DFT results

ordered Sc0.8In0.2N (C2/m), (001) biaxial strain, ε = +2% by PBEsol → mean electron effective mass 0.47 m_e
marcasite-type OsP2 (Pnnm), ε_[010] = +1.6%, uniaxial by PBE (remark: doubtful) → static dielectric constant 30.3